## RbYO2 (space group No. 166)
HSE results
calculated least direct gap: 5.33 eV
density: 5.02 g/cm³
energy above competing phases: -96 meV/atom

## Li3Sc3Pt2Sn3 (space group No. 156)
r²SCAN results
magnetic moment: 0.00 μB per atom